{"formula": "(010) ordered Hg₀.₂Zn₀.₈Te surface", "sg": "Imm2", "case": "10.9 Å film", "xc": "DFT (PBEsol)", "ionization energy [eV]": 4.94}
{"formula": "(001) La₂CrO₆ surface", "sg": "C2/c", "case": "8.0 Å film", "xc": "BEEF-vdW", "ionization energy [eV]": 5.51}